According to RPBE on rescaled r²SCAN geometries, N bound to the Al vacancy in copper dialuminide (No. 140) (remark: not checked against measurements) has a common logarithm of the vacancy content per matrix atom that puts half of the N in N–vacancy complexes at 100 °C of -3.9, a common logarithm of the vacancy content per matrix atom that puts half of the N in N–vacancy complexes at 400 °C of -2.5 and a common logarithm of the vacancy content per matrix atom that puts half of the N in N–vacancy complexes at 800 °C of -1.9.
At the r²SCAN+rVV10 on rescaled r²SCAN geometries level, N bound to the Al vacancy in scandium trialuminide (No. 221) (remark: not checked against measurements) shows a common logarithm of the vacancy content per matrix atom that puts half of the N in N–vacancy complexes at 100 °C of -9.8, a common logarithm of the vacancy content per matrix atom that puts half of the N in N–vacancy complexes at 400 °C of -5.7 and a common logarithm of the vacancy content per matrix atom that puts half of the N in N–vacancy complexes at 800 °C of -3.8.
At the DFT (r2SCAN) level, N bound to the Si vacancy in titanium monosilicide (No. 62) (remark: not checked against measurements) shows a common logarithm of the vacancy content per matrix atom that puts half of the N in N–vacancy complexes at 100 °C of -36.1, a common logarithm of the vacancy content per matrix atom that puts half of the N in N–vacancy complexes at 400 °C of -20.1 and a common logarithm of the vacancy content per matrix atom that puts half of the N in N–vacancy complexes at 800 °C of -12.6.
According to RPBE on rescaled r²SCAN geometries, N bound to the Rh vacancy in rhodium aluminide (No. 221) (remark: not checked against measurements) has a common logarithm of the vacancy content per matrix atom that puts half of the N in N–vacancy complexes at 100 °C of -29.3, a common logarithm of the vacancy content per matrix atom that puts half of the N in N–vacancy complexes at 400 °C of -16.3 and a common logarithm of the vacancy content per matrix atom that puts half of the N in N–vacancy complexes at 800 °C of -10.3.
At the DFT (r2SCAN) level, N bound to the Si vacancy in trinickel silicide (No. 221) (remark: not checked against measurements) shows a common logarithm of the vacancy content per matrix atom that puts half of the N in N–vacancy complexes at 100 °C of -17.1, a common logarithm of the vacancy content per matrix atom that puts half of the N in N–vacancy complexes at 400 °C of -10.2 and a common logarithm of the vacancy content per matrix atom that puts half of the N in N–vacancy complexes at 800 °C of -7.0.
At the DFT (r2SCAN) level, one nitrogen atom captured by a single vacancy in ruthenium metal (No. 194) (remark: not checked against measurements) shows a common logarithm of the vacancy content per matrix atom that puts half of the N in N–vacancy complexes at 100 °C of -17.1, a common logarithm of the vacancy content per matrix atom that puts half of the N in N–vacancy complexes at 400 °C of -9.6 and a common logarithm of the vacancy content per matrix atom that puts half of the N in N–vacancy complexes at 800 °C of -6.2.
According to r²SCAN+rVV10 on rescaled r²SCAN geometries, N bound to the Rh vacancy in rhodium silicide (No. 62) (remark: not checked against measurements) has a common logarithm of the vacancy content per matrix atom that puts half of the N in N–vacancy complexes at 100 °C of -30.5, a common logarithm of the vacancy content per matrix atom that puts half of the N in N–vacancy complexes at 400 °C of -17.0 and a common logarithm of the vacancy content per matrix atom that puts half of the N in N–vacancy complexes at 800 °C of -10.8.
According to DFT (r2SCAN), one nitrogen atom captured by a single vacancy in niobium metal (No. 229) (remark: not checked against measurements) has a common logarithm of the vacancy content per matrix atom that puts half of the N in N–vacancy complexes at 100 °C of -4.8, a common logarithm of the vacancy content per matrix atom that puts half of the N in N–vacancy complexes at 400 °C of -3.1 and a common logarithm of the vacancy content per matrix atom that puts half of the N in N–vacancy complexes at 800 °C of -2.3.
At the r²SCAN+rVV10 on rescaled r²SCAN geometries level, N bound to the Au vacancy in purple gold (No. 225) (remark: not checked against measurements) shows a common logarithm of the vacancy content per matrix atom that puts half of the N in N–vacancy complexes at 100 °C of -33.8, a common logarithm of the vacancy content per matrix atom that puts half of the N in N–vacancy complexes at 400 °C of -18.8 and a common logarithm of the vacancy content per matrix atom that puts half of the N in N–vacancy complexes at 800 °C of -11.8.
According to DFT (r2SCAN), N bound to the Ir vacancy in IrAl (No. 221) (remark: not checked against measurements; the real crystal is probably full of vacancies, unlike this ideal one) has a common logarithm of the vacancy content per matrix atom that puts half of the N in N–vacancy complexes at 100 °C of -33.7, a common logarithm of the vacancy content per matrix atom that puts half of the N in N–vacancy complexes at 400 °C of -18.6 and a common logarithm of the vacancy content per matrix atom that puts half of the N in N–vacancy complexes at 800 °C of -11.6.
According to DFT (r2SCAN), N trapped at a vacancy in Cu (Fm-3m) (remark: not checked against measurements) has a common logarithm of the vacancy content per matrix atom that puts half of the N in N–vacancy complexes at 100 °C of -5.9, a common logarithm of the vacancy content per matrix atom that puts half of the N in N–vacancy complexes at 400 °C of -3.7 and a common logarithm of the vacancy content per matrix atom that puts half of the N in N–vacancy complexes at 800 °C of -2.7.
At the DFT (r2SCAN) level, N bound to the Ni vacancy in nickel monoaluminide (No. 221) (remark: not checked against measurements) shows a common logarithm of the vacancy content per matrix atom that puts half of the N in N–vacancy complexes at 100 °C of -14.6, a common logarithm of the vacancy content per matrix atom that puts half of the N in N–vacancy complexes at 400 °C of -8.3 and a common logarithm of the vacancy content per matrix atom that puts half of the N in N–vacancy complexes at 800 °C of -5.3.
According to PBEsol on rescaled r²SCAN geometries, N bound to the Ru vacancy in ruthenium aluminide (No. 221) (remark: not checked against measurements) has a common logarithm of the vacancy content per matrix atom that puts half of the N in N–vacancy complexes at 100 °C of -5.0, a common logarithm of the vacancy content per matrix atom that puts half of the N in N–vacancy complexes at 400 °C of -3.2 and a common logarithm of the vacancy content per matrix atom that puts half of the N in N–vacancy complexes at 800 °C of -2.3.
At the DFT (r2SCAN) level, one nitrogen atom captured by a single vacancy in iridium (No. 225) (remark: not checked against measurements) shows a common logarithm of the vacancy content per matrix atom that puts half of the N in N–vacancy complexes at 100 °C of -12.2, a common logarithm of the vacancy content per matrix atom that puts half of the N in N–vacancy complexes at 400 °C of -7.2 and a common logarithm of the vacancy content per matrix atom that puts half of the N in N–vacancy complexes at 800 °C of -4.9.
According to DFT (r2SCAN), N bound to the Os vacancy in OsAl (No. 221) (remark: not checked against measurements) has a common logarithm of the vacancy content per matrix atom that puts half of the N in N–vacancy complexes at 100 °C of -9.9, a common logarithm of the vacancy content per matrix atom that puts half of the N in N–vacancy complexes at 400 °C of -5.9 and a common logarithm of the vacancy content per matrix atom that puts half of the N in N–vacancy complexes at 800 °C of -4.0.
At the r²SCAN on rescaled RPBE geometries level, one nitrogen atom captured by a single vacancy in nickel (No. 225) (FM) (remark: not checked against measurements; this functional tends to overestimate metals' moments) shows a common logarithm of the vacancy content per matrix atom that puts half of the N in N–vacancy complexes at 100 °C of -7.6, a common logarithm of the vacancy content per matrix atom that puts half of the N in N–vacancy complexes at 400 °C of -4.6 and a common logarithm of the vacancy content per matrix atom that puts half of the N in N–vacancy complexes at 800 °C of -3.2.